DFT results

When Hf3S3Se2Te (P3m1) is calculated with rVV10, the bulk modulus B is 36 GPa.

We ran SevenNet-l3i5 (machine-learned potential) on AgTlGeBr6 (P312) and found that its bulk modulus B is 13 GPa.

We ran MACE-MPA-0+D3(BJ) (machine-learned potential) on Mg3BeN2O (P4/mmm) and found that its bulk modulus B is 160 GPa.

When Mg2VO3 (Immm) is calculated with PET-OMat-S (machine-learned potential), the bulk modulus B is 152 GPa.